crystal & symmetry & method & mean Bader basin volume (Sc) [Å³] & mean Bader basin volume (Ni) [Å³] & mean Bader basin volume (Zn) [Å³] \\
\hline
Sc3Ni2Zn4 & C2/m & DFT-r2SCAN & 11.4 & 18.7 & 17.9 \\